Computed values

With harmonic transition-state theory on optB88-vdW//rev-vdW-DF2, we obtain for the reaction Al(CH3)3* → Al(CH3)2* + CH3* on Al/Ir-terminated IrAl(110) precovered with 7.8 CH3 per nm² (1.02 nm² cell) (remark: the same calculation in rev-vdW-DF2 missed its lab check on clean surfaces' barriers; an adsorbed state may be short-lived; the surface itself rearranges; the layer rearranges into a higher form than its reference, and a lower one may exist; getting through the layer probably has a higher barrier; no saddle was found on the path) a log₁₀ of the forward rate constant k$_f$ (s⁻¹) at 200 °C of -10.6, a log₁₀ of the forward rate constant k$_f$ (s⁻¹) at 300 °C of -7.0, a log₁₀ of the forward rate constant k$_f$ (s⁻¹) at 400 °C of -4.5 and a log10 of the reverse rate constant in s⁻¹ at 300 °C, per site at unit coverages of 9.5. Calculations on the reaction SiCH3* + H* → CH4* + Si* on Ni/Si-terminated NiSi(010) (axes b < a < c) with harmonic transition-state theory on optB88-vdW//rev-vdW-DF2 (remark: the same calculation in rev-vdW-DF2 missed its lab check on barriers) yield a log₁₀(k$_1$/s⁻¹), forward step, per site with θ = 1 for each adsorbed reactant, T = 200 °C of -8.5, a log₁₀(k$_1$/s⁻¹), forward step, per site with θ = 1 for each adsorbed reactant, T = 300 °C of -4.7, a log₁₀(k$_1$/s⁻¹), forward step, per site with θ = 1 for each adsorbed reactant, T = 400 °C of -2.1 and a log10 of the reverse rate constant in s⁻¹ at 300 °C, per site at unit coverages of -1.5. Calculations on the NO* → N* + O* step on the mixed Hf–N-terminated HfN(100) slab with harmonic transition-state theory on RPBE//rev-vdW-DF2 (remark: the path may rise further; only an estimate, as no saddle converged) yield a log₁₀ of the forward rate constant k$_f$ (s⁻¹) at 200 °C of 9.7, a log₁₀ of the forward rate constant k$_f$ (s⁻¹) at 300 °C of 10.2, a log₁₀ of the forward rate constant k$_f$ (s⁻¹) at 400 °C of 10.6 and a log10 of the reverse rate constant in s⁻¹ at 300 °C, per site at unit coverages of -2.8. With harmonic transition-state theory on r2SCAN+rVV10//rev-vdW-DF2, we obtain for the reaction Co(CO)3(NO)* → Co(CO)3* + NO* on Si-terminated CoSi2(111) precovered with 2.7 N(CH3)2 per nm² (1.12 nm² cell) (remark: the same calculation in rev-vdW-DF2 missed its lab check on clean surfaces' barriers; DFT didn't follow the whole path; may be too fast, as any rise to the separated fragments isn't counted) a log₁₀ of the forward rate constant k$_f$ (s⁻¹) at 200 °C of 9.2, a log₁₀ of the forward rate constant k$_f$ (s⁻¹) at 300 °C of 9.6 and a log₁₀ of the forward rate constant k$_f$ (s⁻¹) at 400 °C of 9.8. Calculations on the reaction SiH3* → SiH2* + H* on Si/Ti-terminated C54-TiSi2(131) (axes a < b < c) with harmonic transition-state theory on optB88-vdW//rev-vdW-DF2 (remark: the same calculation in rev-vdW-DF2 missed its lab check on barriers) yield a log₁₀ of the forward rate constant k$_f$ (s⁻¹) at 200 °C of 10.0, a log₁₀ of the forward rate constant k$_f$ (s⁻¹) at 300 °C of 10.7, a log₁₀ of the forward rate constant k$_f$ (s⁻¹) at 400 °C of 11.1 and a log10 of the reverse rate constant in s⁻¹ at 300 °C, per site at unit coverages of 9.8. With harmonic transition-state theory on r2SCAN+rVV10//rev-vdW-DF2, we obtain for the reaction OC(O)CHC(O)O* + O* → OC(O)CC(O)O* + OH* on Pt(111) (remark: the same calculation in rev-vdW-DF2 missed its lab check on barriers) a log₁₀(k$_1$/s⁻¹), forward step, per site with θ = 1 for each adsorbed reactant, T = 200 °C of -3.3, a log₁₀(k$_1$/s⁻¹), forward step, per site with θ = 1 for each adsorbed reactant, T = 300 °C of -0.4, a log₁₀(k$_1$/s⁻¹), forward step, per site with θ = 1 for each adsorbed reactant, T = 400 °C of 1.6 and a log10 of the reverse rate constant in s⁻¹ at 300 °C, per site at unit coverages of 1.3. Calculations on the reaction SiI* → I* + Si* on Si/Ti-terminated Ti5Si3(0001) with harmonic transition-state theory on rev-vdW-DF2 (remark: this method missed its lab check on barriers; the program warned about an electronic state; the saddle is mainly another motion than the bond's breaking) yield a log₁₀ of the forward rate constant k$_f$ (s⁻¹) at 200 °C of 6.6, a log₁₀ of the forward rate constant k$_f$ (s⁻¹) at 300 °C of 7.6, a log₁₀ of the forward rate constant k$_f$ (s⁻¹) at 400 °C of 8.3 and a log10 of the reverse rate constant in s⁻¹ at 300 °C, per site at unit coverages of -3.9. Calculations on Al(N(CH₃)₂)3 + RuF₅ → Al(N(CH₃)₂)3F + RuF₄ (all species adsorbed, RuAl(110), Al/Ru termination) with harmonic transition-state theory on RPBE//rev-vdW-DF2 (remark: the barrier may be far too high, as the top wasn't joined to the reactant; no saddle, as the path falls straight to the products; further bonds break past the saddle) yield a log₁₀(k$_1$/s⁻¹), forward step, per site with θ = 1 for each adsorbed reactant, T = 200 °C of 9.0, a log₁₀(k$_1$/s⁻¹), forward step, per site with θ = 1 for each adsorbed reactant, T = 300 °C of 9.8, a log₁₀(k$_1$/s⁻¹), forward step, per site with θ = 1 for each adsorbed reactant, T = 400 °C of 10.3 and a log10 of the reverse rate constant in s⁻¹ at 300 °C, per site at unit coverages of 0.7.